{"compound": "Y₅LaN₆", "space_group": "C2/m", "method": "DFT-r2SCAN", "calculated smallest direct gap [eV]": 0.721}
{"compound": "SnPt₂S₄Se₂", "space_group": "P3m1", "method": "HSE06+D3(BJ)", "calculated smallest direct gap [eV]": 1.506, "shear modulus (Hill average) [GPa]": 37.62, "Young's modulus (Hill average) [GPa]": 92.58, "elastic constant C11 [GPa]": 200.7, "elastic constant C12 [GPa]": 58.66, "elastic constant C13 [GPa]": 30.86}